Crystal, Symmetry, Case, Functional, Remark, Result
Ti2CN, I41/amd, "interstitial Fe, an ordered alloy", optB86b-vdW on r2SCAN geometries, not checked against measurements, solution energy (against bulk Fe) 5.86 eV
an extra Ti atom in amorphous Pd80Si20, -, "relaxed from the largest voids, mean over sites", r²SCAN, not checked against measurements; a learned potential made the glass, solution energy (against bulk Ti) -1.14 eV
extra Ni atom in amorphous SiOₓ with x = 1.5, -, "charge +2, Fermi level at mid-gap, mean over cells' lowest sites", r2SCAN+rVV10 on r2SCAN geometries, not checked against measurements; the glass is a bond-switching model, solution energy (against bulk Ni) 4.80 eV; solution energy (against a free Ni atom) -0.05 eV
one Ga atom inserted into a silicon-rich a-SiN:H network containing 13% hydrogen, -, "charge +3, Fermi level at mid-gap, mean over cells' lowest sites", DD-PBE0 on r2SCAN geometries, not checked against measurements; the glass is a bond-switching model, solution energy (against a free Ga atom) 2.27 eV
atomic W incorporated interstitially in a-C:H ([H] = 36 at.%), -, "charge +2, Fermi level at mid-gap, mean over cells' lowest sites", r2SCAN+rVV10 on r2SCAN geometries, not checked against measurements; the glass is a bond-switching model; an electronic state is unsure; the glass settled further in some cells, solution energy (against bulk W) 6.37 eV; solution energy (against a free W atom) -1.98 eV
interstitial P in amorphous Cu50Ta50, -, "relaxed from the largest voids, mean over sites", r²SCAN, not checked against measurements; a learned potential made the glass, solution energy (against bulk P) -1.36 eV
MoN, Pnma, "B_i center, most stable site, B takes a site of N and pushes that atom out, B next to 1 N, host N displaced off the lattice sites, B taken from B2H6 with release of H2", r²SCAN, "not checked against measurements; the defect's cell may have distorted, which slightly raises its energy", solution energy (without zero-point energy) 3.51 eV; solution energy (with zero-point energy) 3.20 eV
RhAl, Pm-3m, "Zr_Rh center, rich limits set by the pure elements or spontaneous vacancies, ignoring other compounds", PBEsol on r2SCAN geometries, not checked against measurements; may not be converged with the cell's size, "solution energy (Rh-rich, Zr from bulk Zr) 3.19 eV; solution energy (Al-rich, Zr from bulk Zr) 1.26 eV"